Calculated properties

The Al_La–H_i center in A-type lanthana (charge +1, C1 but nearly Cs symmetry, local vibrational mode: the 5th highest of 7, mainly a stretch of O-Al) was studied in r2SCAN, where its share of the mode's kinetic energy (on an O 1.80 Å from the defect's Al, the higher in share of 2 such) equals 0.50, its share of the mode's kinetic energy (on an O 1.79 Å from the defect's Al, the higher in share of 2 such) equals 0.18, its share of the mode's kinetic energy (on an O 1.80 Å from the defect's Al, the lower in share of 2 such) equals 0.14, its share of the mode's kinetic energy (on the defect's Al) equals 0.10 and its share of the mode's kinetic energy (on an O 1.79 Å from the defect's Al, the lower in share of 2 such) equals 0.06.
Within transition-state theory with Eckart tunneling on r2SCAN-D4//ωB97X-D3(BJ), the gas-phase reaction Ir(hfac)(CO)2 + SiH2Cl2 → Ir(SiH2Cl)(hfac)Cl(CO)2 (hfac: hexafluoroacetylacetonate) (remark: the same calculation in ωB97M-V missed its lab check on rates; may be far slower at low pressure) is found to have a log10 of the rate constant in cm³ molecule⁻¹ s⁻¹ (100 °C, high-pressure limit) of -26.6, a log10 of the rate constant in cm³ molecule⁻¹ s⁻¹ (200 °C, high-pressure limit) of -24.2, a log10 of the rate constant in cm³ molecule⁻¹ s⁻¹ (300 °C, high-pressure limit) of -22.6 and a log10 of the rate constant in cm³ molecule⁻¹ s⁻¹ (400 °C, high-pressure limit) of -21.5.
The band of the bend of OH bonded to Si (mixed with the rock of NH2 bonded to Si; antisymmetric Si-N stretch of NH bonded to two Si; the 3rd highest in wavenumber of 3 such; one mode per cell) on amorphous Si2N2O with surface NH2 (1.7 nm⁻²), OH (3.4 nm⁻²) and NH (3.4 nm⁻²) (1.2 nm² cell) was studied in PBEsol (remark: not checked against measurements; one small patch, and a learned potential made the glass; rough, from few k-points), where its infrared intensity (per cell, summed over both in-plane directions) equals 160 km/mol.
Within r2SCAN+rVV10, the band of the O-H stretch of OH bonded to two Al (the lower in wavenumber of 2 such; one mode per cell) at the reacting site before the step O-H* + Ru(EtCp)2 → O-Ru(EtCp)* + EtCpH on hydroxylated α-Al2O3(0001) surface with 15.3 bridging OH groups per nm² (1.4 nm² cell) is found to have a mean length of the stretching bonds of 0.961 Å and a Cartesian force constant between the bond's two atoms (along the bond) of 49.2 eV/Å².
Within r2SCAN with semicore states, an O atom (bonded to 1 In and 3 Zn at 1.94 to 2.12 Å) in amorphous In-Ga-Zn oxide (In:Ga:Zn = 1:3:6) (defect-free, quenched sample 5) (remark: such values missed their lab check; a learned potential made the glass) is found to have a quadrupole coupling C_Q of ¹⁷O of -1.78 MHz.
Within PBEsol, orthorhombic antipolar HfO2 (space group No. 61, Pbca) containing aluminum on 12.5% and tungsten on 6.25% of its cation sites (stress-free, one quasi-random Hf26Al4W2O64 cell) (remark: not checked against measurements) is found to have an energy relative to the polar Pca21 phase of 16.9 meV per formula unit.
Within PBEsol, perovskite BaTiO3 with 2 Nd for Ba and 2 Al for Ti in 8 formula units (one quasi-random cell, stress-free, space group Cm, pseudocubic axes a ≤ b ≤ c) (remark: the same calculation in PBEsol on the r2SCAN+rVV10 structure missed its lab check) is found to have an optical permittivity along a of 5.97, an optical permittivity along b of 5.81 and an optical permittivity along c of 5.81.
Within r2SCAN+rVV10//rev-vdW-DF2, Cu(Me-amd) adsorbed on Al/Cu-terminated η2-CuAl(001) (axes b < c < a) (Me-amd: N,N'-dimethylacetamidinate) (remark: the same calculation in rev-vdW-DF2 missed its lab check) is found to have an adsorption energy (negative if bound) of -4.96 eV and a formation energy (against Cu(s), CH4(g), NH3(g) and H2(g)) of 3.55 eV.